1. CuAgZnSiSTe3 [P1]: GGA-PBEsol (remark: without LO-TO splitting) ω_max(Γ) 419 cm-1